At the r2SCAN+rVV10 on rev-vdW-DF2 geometries level, an ordered monolayer of the thiol C4H10S (R-SH → RS* + H*, R = butyl, H* on a surface anion) on bare rutile GeO2(110) (3.74 molecules per nm², 2 per cell) (remark: this kind of calculation missed its lab check; sensitive to the slab's thickness; such changes were mostly too negative) shows a work function shift ΔΦ on coating (vacuum-level step, excluding band bending) of -1.90 eV.

According to rev-vdW-DF2, an ordered monolayer of the carboxylic acid C12H25NO2 (R-COOH → RCOO* + H*, R = 11-aminoundecyl, H* on a surface anion) on bare AlN(101̄0) surface (3.24 molecules/nm², 1 per cell) (remark: this kind of calculation missed its lab check; such changes were mostly too negative) has a work function shift ΔΦ on coating (vacuum-level step, excluding band bending) of -2.24 eV.

At the optB88-vdW on rev-vdW-DF2 geometries level, an ordered monolayer of the phosphonic acid C4H11O3P (R-PO(OH)2 → RPO3* + H2, R = butyl) on pristine (110) facet of Ta (4.35 molecules/nm², 1 per cell) (remark: this kind of calculation missed its lab check; such changes were mostly too negative; noisy by about 0.05 eV) shows a work function shift relative to the uncoated surface of -2.09 eV.

At the optB88-vdW on rev-vdW-DF2 geometries level, an ordered monolayer of the aminosilane C10H16F9NSi (O-H* + R-SiMe2(NMe2) → O-SiMe2R* + HNMe2, R = 1H,1H,2H,2H-perfluorohexyl) on hydroxylated α-Al2O3(0001), with 15.3 bridging OH per nm² (2.04 molecules per nm², 2 per cell) (remark: this kind of calculation missed its lab check; such changes were mostly too negative) shows a work function shift ΔΦ on coating (vacuum-level step, excluding band bending) of 0.99 eV.

At the rev-vdW-DF2 level, an ordered monolayer of the phosphonic acid C11H25O3P (R-PO(OH)2 → RPO3H* + ½ H2, R = undecyl) on pristine (111) facet of Au (3.43 molecules/nm², 1 per cell) (remark: this kind of calculation missed its lab check; such changes were mostly too negative; without the herringbone reconstruction) shows a work function shift relative to the uncoated surface of -0.75 eV.

At the BEEF-vdW on rev-vdW-DF2 geometries level, an ordered monolayer of the phosphonic acid C12H27O3P (R-PO(OH)2 → RPO3* + H2, R = dodecyl) on pristine (111) facet of Pt (5 molecules/nm², 1 per cell) (remark: this kind of calculation missed its lab check; such changes were mostly too negative) shows a work function shift relative to the uncoated surface of -1.54 eV.

At the rev-vdW-DF2 level, an ordered monolayer of the phosphonic acid C8H19O3P (R-PO(OH)2 → RPO3H* + H*, R = octyl, H* on a surface anion) on bare MgO(100) surface (3.79 molecules/nm², 1 per cell) (remark: this kind of calculation missed its lab check; such changes were mostly too negative) shows a work function shift ΔΦ on coating (vacuum-level step, excluding band bending) of 0.98 eV.

At the BEEF-vdW on rev-vdW-DF2 geometries level, an ordered monolayer of the sulfonic acid C18H38O3S (R-SO3H → RSO3* + ½ H2, R = octadecyl) on pristine (111) facet of Rh (3.22 molecules/nm², 1 per cell) (remark: this kind of calculation missed its lab check; such changes were mostly too negative) shows a work function shift relative to the uncoated surface of -0.06 eV.

At the rev-vdW-DF2 level, an ordered monolayer of the thiol C11H22S (R-SH → RS* + ½ H2, R = undec-10-enyl) on pristine (100) facet of Cu (3.94 molecules/nm², 1 per cell) (remark: this kind of calculation missed its lab check; without the metal adatoms that real thiolates bind; such changes were mostly too negative) shows a work function shift relative to the uncoated surface of -1.20 eV.

At the BEEF-vdW on rev-vdW-DF2 geometries level, an ordered monolayer of the carboxylic acid C7H5F9O2 (R-COOH → RCOO* + H*, R = 1H,1H,2H,2H-perfluorohexyl, H* on a surface anion) on uncovered (110) surface of SnO₂ with the rutile structure (3.11 molecules/nm², 2 per cell) (remark: this kind of calculation missed its lab check; sensitive to the slab's thickness; such changes were mostly too negative) shows a work function shift ΔΦ on coating (vacuum-level step, excluding band bending) of -0.08 eV.

At the r2SCAN+rVV10 on rev-vdW-DF2 geometries level, an ordered monolayer of the phosphonic acid C4H11O3P (R-PO(OH)2 → RPO3H* + H*, R = butyl, H* on a surface anion) on bare tetragonal SrTiO3(001), TiO2-ended (4.95 molecules/nm², 3 per cell) (remark: this kind of calculation missed its lab check; such changes were mostly too negative; a proton has passed between the heads, so the equation gives their average form) shows a work function shift ΔΦ on coating (vacuum-level step, excluding band bending) of -0.72 eV.

According to rev-vdW-DF2, an ordered monolayer of the phosphonic acid C12H24F3O3P (R-PO(OH)2 → RPO3H* + ½ H2, R = 12,12,12-trifluorododecyl) on pristine (111) facet of Ir (4.49 molecules/nm², 2 per cell) (remark: this kind of calculation missed its lab check; such changes were mostly too negative) has a work function shift relative to the uncoated surface of -0.37 eV.